Calculated properties

r2SCAN+rVV10 run on Si-doped monoclinic Hf0.5Zr0.5O2 (P21/c) with 6.25% of cation sites substituted, clamped to the polar phase's (001) plane at +2% biaxial strain, in its own lowest orientation, one quasi-random Hf15Zr15Si2O64 cell finished: average AIM (Bader) charge of Si = 3.29 e, average AIM (Bader) charge of Hf = 2.72 e, average AIM (Bader) charge of Zr = 2.68 e, average AIM (Bader) charge of O = -1.37 e